Simulation summary

r²SCAN gives an O atom (bonded to 3 In; to 3 In and 1 Zn without the defect; 3.31 Å from the defect) at interstitial H (charge -1; as H on metal; nearest metals Zn at 1.6 Å, In at 2.1 Å, In at 2.6 Å, In at 3.0 Å and In at 3.4 Å) in amorphous 2:1:2 indium-gallium-zinc oxide (remark: not checked against measurements; a learned potential made the glass; usually not the lowest form at this charge; without the cell's charged background, about 0.2 eV higher per unit of positive charge; with the core hole its sign may differ) an initial-state O 1s core-level shift (CLS) from the mean O binding energy in the defect-free film of -0.28 eV and an initial-state oxygen 1s core-electron binding energy minus that of the same atom without the defect of -0.03 eV.
r²SCAN predicts that an O atom (bonded to 1 In and 2 Ga; 2.79 Å from the defect) at an O vacancy holding two H (charge 0; as two H on metals; the missing O was bonded to 1 In, 2 Ga and 1 Zn; nearest metals Ga at 2.0 Å, Ga at 2.2 Å, In at 2.3 Å, Zn at 2.8 Å and Ga at 3.4 Å) in amorphous 2:3:1 indium-gallium-zinc oxide (remark: not checked against measurements; a learned potential made the glass; with the core hole its sign may differ) has an initial-state O 1s core-level shift (CLS) from the mean O binding energy in the defect-free film of 0.26 eV and an initial-state oxygen 1s core-electron binding energy minus that of the same atom without the defect of 0.03 eV.